Formula, Space group, Case, Functional, Remark, Result
InAlP2 (P-4m2) with 3.12% Te substitution for P (6.8×10²⁰ cm⁻³), -, "periodically doped ordered alloy, neutral impurities, r2SCAN cell parameters from before doping, excluding SOC", HSE06 on r2SCAN geometries, this method missed its lab check, "calculated carrier-induced bandgap shift at matched electron density (undoped host, uniform neutralising background) -0.042 eV"
(10-10) α-quartz SiO2 bearing 7.6 vicinal OH groups per nm², -, "etch step (*O)2Si(OH)2 + H2O(g) + H2O(g) → (*O)Si(OH)3 + *OH + H2O(g) (H2O breaking the Si-O back bond, with a second H2O as the proton's relay; once the site has reacted with 1 H2O), 1.31 nm² surface cell", HSE06-D3(BJ)//r2SCAN+rVV10 with a CCSD(T) cluster correction, not checked against measurements, combined adsorption energy E_ads of both molecules in the pre-reaction complex (negative if favourable) -1.29 eV; ΔE (separated reactants → separated products) 0.30 eV; reaction energy before product desorption (relative to isolated reactants) -0.11 eV
the gas-phase ligand exchange TaF5 + GeH4 → TaHF4 + GeH3F, -, -, CCSD(T)//ωB97X-D3(BJ), not checked against measurements, reaction enthalpy ΔHr (298 K) 121.4 kJ/mol
"anatase TiO2 (101) (bulk I41/amd, free-standing slab, 6 cation layers)", -, "(2×1) slab cell, clean, 2 Gd-for-Ti substitution and 1 V_O per 39 Å² surface unit cell, dopants in the surface cation plane", one-shot HSE06 on r2SCAN+rVV10 orbitals and geometries, not checked against measurements; the k-mesh can miss a band edge; 4f levels left out, IE (dopant-side face) 7.05 eV; ionization energy (IE) on the side opposite the dopants 8.39 eV
HfSiO4, I41/amd, "Sc on Hf's site, charge -1", r2SCAN, such values missed their lab check; the frozen core may make Si's shifts 10 to 20% too large, "initial-state Si 2p core-level binding-energy shift relative to the perfect crystal, averaged over 2 atoms 3.0 Å from the defect center -0.49 eV; initial-state Si 2p core-level binding energy shift relative to the pristine crystal for an atom 3.6 Å from the defect center -0.39 eV"
fluorite ceria, -, Au replacing Ce, DD-RSH-CAM, -, highest thermodynamically stable charge state 1 e
reaction H2* → 2 H* on Al-terminated γ-TiAl(110) precovered with 7.3 I per nm², -, surface cell area 1.37 nm², RPBE//rev-vdW-DF2, the surface itself rearranges; counts from the reactant's rearranged layer; the search may have missed a lower arrangement of the layer; may include a further rebuilding of the surface; the saddle is mainly another motion than the bond's breaking; it binds differently on the clean surface, "ETS(covered) − ETS(clean), both relative to the gas phase 0.01 eV"
"bare Pd(111) following bromine adsorption, 11.4 × 10¹⁴ cm⁻² Br added", -, "removal of one surface atom as Pd(g), 0.79 nm² surface cell", r2SCAN+rVV10, "not checked against measurements; a rebuilt layer, which a real surface needn't reach; an upper bound; its electronic state is in doubt; r2SCAN+rVV10's magnetism here may be an artefact", "lowest removal energy found among the sites, with any ligands supplied by the surface 4.63 eV"
Ni(iPr-dad)2 adsorbed on Al-terminated NiAl(100), -, "iPr-dad: 1,4-diisopropyl-1,4-diazabutadiene", optB88-vdW//rev-vdW-DF2, the same calculation in rev-vdW-DF2 missed its lab check on binding energies, free energy of adsorption with harmonic vibrational contributions at 200 °C and 10 Pa -1.34 eV; free energy of adsorption with harmonic vibrational contributions at 300 °C and 10 Pa -1.00 eV; free energy of adsorption with harmonic vibrational contributions at 400 °C and 10 Pa -0.66 eV
hexagonal pentatitanium trisilicide, P6_3/mcm, "vacancy-mediated migration of Nb, occupying the Ti lattice site, associated with a missing Ti atom", PBEsol on r2SCAN geometries, not checked against measurements; activation energies built on it missed their lab check, "activation energy for migration in the [001] direction 3.08 eV; upper bound on the barrier to 3D long-range migration, Em 3.63 eV; maximum saddle-point energy of the dopant-moving jumps, with the lowest dopant–vacancy pair as zero 1.89 eV"
the aqueous cleavage of the Si-Si bond of SiH(OSiH3)2-SiH3 (a cluster model of silicon's native oxide) by OH⁻, -, "3 further explicit waters, etchant at 1 mol/L, associative path", LC-ωPBE-D3(BJ)/SMD//B3LYP-D4, this method missed its lab check, "relative Gibbs energy of TS1 (Si-O bond forming and H transfer, 25 °C, separated reactants taken as zero) 41.9 kJ/mol"
cubic cadmium monosulfide, F-43m, [100] tensile deformation with full transverse and shear relaxation, RPBE, past the first instability in r2SCAN, tensile stress (true) at 55% extension 18.7 GPa; tensile stress (true) at 57.5% extension 18.3 GPa
product complex for the gas-phase ligand-exchange reaction NbHCl4 + AlH3 → NbH2Cl3 + AlH2Cl, -, singlet spin state, ωB97X-D3(BJ), -, niobium–chlorine distance for the bond that the reaction cleaves 4.20 Å; bond order (Mayer) of the Nb–Cl bond broken on going from reactants to products 0.00; aluminum–hydrogen distance for the bond that the reaction cleaves 1.70 Å; bond order (Mayer) of the Al–H bond broken on going from reactants to products 0.42; separation of the niobium and hydrogen atoms between which the reaction forms a bond 1.85 Å; MBO of the Nb–H bond that forms in the reaction 0.51
Hf0.25Zr0.75O2 (polar orthorhombic Pca2₁) doped with Ga on 12.5% of the cation sublattice and charge-balanced by vacancies on 3.12% of O sites, -, "σ = 0, Zr21Hf7Ga4O62 SQS (one configuration), monodomain, direction 1 = longest axis, direction 3 = +P defined from the fluorite structure", r2SCAN+rVV10, "not checked against measurements; the polar phase is strongly distorted; uncertain, as one strain is very soft", 33 component of the piezoelectric strain tensor d -2.1 pm/V; 31 component of the piezoelectric strain tensor d 0.8 pm/V; 32 component of the piezoelectric strain tensor d -5.1 pm/V; 15 component of the piezoelectric strain tensor d -1.5 pm/V; 24 component of the piezoelectric strain tensor d 15.4 pm/V
GaSb, F-43m, "recoiling Ga atom, bonded to 4 Sb, 144-atom cell at 0 K, kicked along [1 1 0.17], 28° from pointing at a bonded neighbour, on a line that passes 0.5 Å from the Ga atom 4.3 Å ahead, one trajectory after a recoil of 11.9 eV", HSE06 on r2SCAN geometries, not checked against measurements, maximum potential energy along the trajectory relative to the perfect crystal 10.32 eV
4H-carborundum, -, "Y-for-Si substitution (Y_{Si}), at the k site of Si, total magnetic moment 0 μ_B for q = +1 and 1 μ_B for q = 0", r2SCAN, the spin is unsure; may be a broken-symmetry spin state; one charge would lose its carrier to a band; such values missed their lab check, "spectral width of the emission at T = 0 K (e⁻ capture, initial q = +1) 0.28 eV"
reaction (CH3)2NNH2* → N(CH3)2* + NH2* on Ru(0001) precovered with 2.9 tmm per nm², -, "1.02 nm² cell, tmm: trimethylenemethane", harmonic transition-state theory on rev-vdW-DF2, "this method missed its lab check on clean surfaces' barriers; may be too fast, as any rise to the separated fragments isn't counted", log10 of the forward rate coefficient in s⁻¹ at 200 °C 7.6; log10 of the forward rate coefficient in s⁻¹ at 300 °C 8.5; log10 of the forward rate coefficient in s⁻¹ at 400 °C 9.1
diamond cubic elemental silicon, Fd-3m, "As-Pt pair (As_{Si}–Pt_{Si}), total magnetization (μB): 0 for q = +1, 1 for q = 0", HSE06, such values missed their lab check, "spectral width of the emission at T = 0 K (e⁻ capture, initial q = +1) 0.11 eV; emission FWHM at 0 K for hole capture in charge state 0 0.12 eV"
a shorted capacitor of tetragonal (P4mm) BaTiO3 (001) between VN(001) electrodes, -, "16 cation planes thick, ending in TiO2 below and BaO above, rock-salt VN strained to fit the film, abrupt single-domain model, at the bottom electrode", PBEsol on r2SCAN+rVV10 geometries, "the same calculation in r2SCAN+rVV10 missed its lab check; carriers spilled into the film in r2SCAN+rVV10, so barriers and fields reflect a pinned band edge, not the interface; includes any change in the interface's bonding", switching-induced shift of the electron injection barrier (P away from minus toward the electrode) -0.06 eV
wurtzite AlN, P63mc, "Cr on Al's site, charge 0, spin 3/2, about Cs symmetry, nucleus: Cr with 4 N at 1.95 to 1.98 Å, part of the defect and with the most spin", HSE06, not checked against measurements, chromium-53 nuclear quadrupole coupling constant (NQCC) -28.3 MHz; electric field gradient asymmetry parameter 0.67
gaseous InMe2(tBu), -, name: (tert-butyl)dimethylindium, G0W0@ωB97X-D3(BJ)//ωB97X-D3(BJ), not checked against measurements, "ionization energy of occupied level 2, counted from the highest, degenerate levels grouped 9.2 eV; ionization energy of occupied level 3, counted from the highest, degenerate levels grouped 11.6 eV; ionization energy of occupied level 4, counted from the highest, degenerate levels grouped 12.3 eV; ionization energy of occupied level 5, counted from the highest, degenerate levels grouped 13.0 eV; ionization energy of occupied level 6, counted from the highest, degenerate levels grouped 13.5 eV; ionization energy of occupied level 7, counted from the highest, degenerate levels grouped 13.7 eV"
ordered In0.5Ga0.5As, -, "knocked-on gallium atom, CuAu-ordered zinc-blende lattice, recoiling atom coordinated by 4 As, 144-atom supercell at 0 K, launched roughly 3° away from [001] (55° from the nearest bonded neighbour), 1.9 Å impact parameter on the As atom 4.6 Å ahead", r2SCAN molecular dynamics, not checked against measurements, stored defect energy after relaxation (14.3 eV PKA) 5.06 eV
wurtzite zinc monoxide, P6_3mc, "N-S pair (N_{O}–S_{O}), charge 0, spin 1/2, about Cs symmetry, nucleus: S with 4 Zn at 2.25 to 2.29 Å, part of the defect, 3.15 Å from the atom with the most spin", HSE06, the isotropic part lacks core polarization, isotropic hyperfine parameter a for ³³S 20.4 MHz; uniaxial hyperfine constant (A∥ − a)/2 of sulfur-33 12.2 MHz
cubic indium monophosphide, F-43m, "Be interstitial at the P-core 30° Shockley partial dislocation, Burgers vector 1/6⟨112⟩, line along ⟨110⟩, glide plane (111), core structure: glide set, with its core atoms paired along the line, one defect per 16.7 Å of line", r2SCAN, this method missed its lab check in Si, "defect–dislocation interaction energy at EF = Eg/2 above the VBM, attraction counted as positive, charge 0 at the core and +2 in bulk 1.72 eV"